DFT results

vdW-DF-C09 run on TiMnTe₄ (P3̄m1) finished: magnetization M = 0.50 μB per atom